DFT results

## freestanding HfO2 membrane with (001) faces and 6 cation layers, derived from the monoclinic P21/c polymorph, 2×1 cell, bare, doped with 1 Si for Hf per 53 Å² cell, dopants in the outermost cation layer
one-shot HSE06 on r²SCAN+rVV10 orbitals and geometries results
remark: not checked against measurements; includes a lasting rearrangement of the host
silicon doping energy ΔE for film + SiO2 (α-cristobalite) → doped film + HfO2 (monoclinic): -0.312 eV per Si

## a free-standing (-111) film of 6 cation layers cut from monoclinic (P21/c) ZrO2, bare, doped with 1 Si for Zr per 44 Å² cell, dopants in the second cation layer
r²SCAN on r²SCAN+rVV10 geometries results
remark: not checked against measurements
silicon doping energy ΔE for film + SiO2 (α-cristobalite) → doped film + ZrO2 (monoclinic): 2.080 eV per Si
change in vacuum-level discontinuity on dopant incorporation (surface near the dopants minus remote surface): -0.14 eV

## freestanding Hf0.5Zr0.5O2 membrane with (-111) faces and 6 cation layers, derived from the monoclinic P21/c polymorph, Hf and Zr in alternate planes, bare, doped with 1 Si for Hf per 44 Å² cell, dopants in the outermost cation layer
r²SCAN+rVV10 results
remark: not checked against measurements
silicon doping energy ΔE for film + SiO2 (α-cristobalite) → doped film + HfO2 (monoclinic): 0.950 eV per Si
change in vacuum-level discontinuity on dopant incorporation (surface near the dopants minus remote surface): 0.72 eV